Simulation summary

Mg2MnSbN (space group P4/mmm), transition: Néel
functional: r²SCAN linear response, mean field
T_N^MFA (linear response): 433 K